Task: estimate the LAK on r²SCAN geometries result for a Zn atom (bonded to 4 O; 3.83 Å from the defect) at an O vacancy holding one H (charge +1; as H on metal; the missing O was bonded to 2 In and 1 Ga; nearest metals Ga at 1.7 Å, In at 2.0 Å, In at 2.4 Å, Ga at 3.3 Å and Zn at 3.8 Å) in low-density a-InGaZnO₄ (ρ = 4.75 g/cm³) (remark: such values missed their lab check; a learned potential made the glass).
Answer: nuclear quadrupole coupling constant C_Q of ⁶⁷Zn -27.6 MHz